At the DFT-r2SCAN level, an isolated Mg impurity in Mo4N3 [No. 44] shows a heat of solution of Mg of -0.33 eV, a heat of solution of Mg at saturation of 1.75 eV and a change of volume by one atom of Mg of 0.3 Å³. At the DFT-r2SCAN level, Sc3MgRu2 [P4/mmm] shows a surface energy of the lowest termination of the easiest face of 0.82 J/m². According to DFT-r2SCAN, the (110) surface plane of WMg15Si16O48 [No. 8] (remark: perhaps lowered by a distortion) has a surface energy of 1.11 J/m2. At the DFT-r2SCAN level, the (11-20) surface of KCu4S4 [P-3m1] shows a surface energy of 0.40 J/m2. According to a hydrogen-like model (on r2SCAN+rVV10's band mass), aluminum in an interstitial position in Sn3S4 [No. 12] (remark: a hydrogen-like estimate) has a defect's donor level, below the conduction-band bottom of 0.00 eV. According to DFT-r2SCAN, the (101) surface of ErCoGa [Pnma] (remark: on (101), with the saddle 0.33 eV below the gas) has a barrier to splitting gaseous NH3 in r2SCAN of 0.00 eV. According to r2SCAN, quasi-harmonic to first order, Al8Fe4La [No. 139] has a mean linear thermal expansion at 300 K by r2SCAN of 11.6 10⁻⁶/K, a mean linear thermal expansion from 300 to 1000 K by r2SCAN of 12.5 10⁻⁶/K, a mean Grüneisen parameter at 300 K by r2SCAN of 1.48 and a thermal pressure coefficient at 300 K by r2SCAN of 3.62 MPa/K. According to DFT-r2SCAN, the (101) surface of Si2BP [I-42d] (remark: may be polar) has a surface energy of 1.73 J/m2. According to DFT-r2SCAN, BaGe2P2 [No. 105] has a density of 4.57 g/cm³, an energy above competing phases of -21 meV/atom and a cohesive energy of 3.94 eV/atom. Experiment gives it a density of 4.6 g/cm³ (single crystal, measured density). At the DFT-r2SCAN level, the (10-14) surface plane of ordered Zr0.5Ti0.5N [No. 166] (remark: on (10−14), O next to Zr, H to N) shows an energy of H2O's fragments side by side in r2SCAN of -1.04 eV. According to DFT-HSE06, BiK3Te3 [No. 198] has a calculated least direct gap of 2.18 eV and a calculated band gap with spin-orbit coupling of 1.68 eV. According to DFT-r2SCAN, the (010) surface plane of Au3LaSr2 [No. 65] (remark: on (010), N next to Sr, H to Au and Sr) has a barrier to splitting adsorbed NH3 in r2SCAN of 0.84 eV, a barrier to splitting gaseous NH3 in r2SCAN of 0.15 eV, an energy of NH3's fragments side by side in r2SCAN of -1.18 eV and a transition-state energy for splitting NH3 in r2SCAN of 0.151 eV. According to DFT-r2SCAN, the (10-12) surface plane of Nb3Ge2 [No. 193] has a surface energy of 2.05 J/m2. According to G0W0 with the Bethe-Salpeter equation (from r2SCAN), LiInSiO4 [Pnma] has a calculated optical gap by G0W0 and the Bethe-Salpeter equation of 5.64 eV, an energy of the lowest direct exciton by G0W0 and the Bethe-Salpeter equation of 5.70 eV and a calculated binding energy of the exciton that the optical gap counts of 0.53 eV. At the DFT-r2SCAN level, HfBr [No. 166] shows a formation energy of -1.10 eV/atom. At the DFT-r2SCAN level, the (10-12) surface of Mg3Au2Zn [P-3m1] shows a surface energy of 0.90 J/m2.